DFT results

Q: What does DFT (r2SCAN) give for MgZr2TaN4 (P2/m)?
A: The visible transmittance T_vis at a film thickness of 10 nm is 64 %, the width of the hyperbolic region is 0.00 eV and the average interband ε₂ between 800 and 2500 nm is 15.

Q: What does DFT (r2SCAN) give for monoclinic La2C2O (C2/c, monoclinic)?
A: The ε_2^inter(0.5 eV) is 31, the ε_2^inter(0.75 eV) is 20, the ε_2^inter(1 eV) is 13, the ε_2^inter(1.25 eV) is 10, the ε_2^inter(1.5 eV) is 7.0 and the ε_2^inter(2 eV) is 6.1.

Q: What does r²SCAN+rVV10 give for Ca2YMgTe4 (P2/m)?
A: The EFG V_zz (Y) is 0.77 ×10²¹ V/m², the yttrium electric field gradient (EFG) asymmetry parameter is 0.86, the EFG V_zz (Mg) is 0.24 ×10²¹ V/m², the magnesium electric field gradient (EFG) asymmetry parameter is 0.45, the magnitude of C_Q(Mg) is 1.17 MHz and the position of the highest-frequency peak in the magnesium NQR spectrum is 0.339 MHz.

Task: estimate the DFT (r2SCAN) result for rhombohedral La4Zn2InAl (R-3m, rhombohedral).
Answer: ħω_p 2.53 eV, √⟨v_F²⟩ 2.48 ×10⁵ m/s, resistivity–mean free path product (ρλ) 24.4 ×10⁻¹⁶ Ω m², ω_p,min 2.26 eV, maximum plasma frequency 2.65 eV and resistivity × MFP along the best axis 21.0 ×10⁻¹⁶ Ω m²

Q: What does r²SCAN+rVV10 give for C22H18Cl2N2Pd (P-1)?
A: The electron DOS effective mass is 10 m₀, the effective conduction band density of states (300 K) is 8e+20 per cm³, the energy separation between the two lowest conduction bands is 0.18 eV, the valence-band hole effective mass is 36 m₀, the effective hole mass for density of states calculations is 13 m₀ and the hole effective density of states (Nv) at 300 K is 1.1e+21 per cm³.

Task: estimate the r²SCAN+rVV10 result for hexagonal La3AgGeTe7 (P63, hexagonal).
Answer: electron effective mass in the ab plane 0.49 m₀ and electron effective mass along c 0.30 m₀

Q: What does r²SCAN+rVV10 give for cubic Cd3MnS4 (P-43m, cubic)?
A: The EFG V_zz (S) is -1.62 ×10²¹ V/m², the sulfur electric field gradient (EFG) asymmetry parameter is 0.01, the magnitude of C_Q(S) is 2.72 MHz and the position of the highest-frequency peak in the sulfur NQR spectrum is 1.36 MHz.

Q: What does DFT (r2SCAN) give for Hf2Ni2AlBi (I-42d)?
A: The formation energy from the elements is -0.53 eV atom⁻¹.